Calculated properties

Ni3PtAu2Cu9 (Cm) | vdW-DF-C09 | density of states within about 0.4 eV of the Fermi level 0.708 states/eV per atom
SrSiV2O8 (P-3m1) | PET-MAD-S 1.6+D3(BJ) (machine-learned potential) | bulk modulus 93 GPa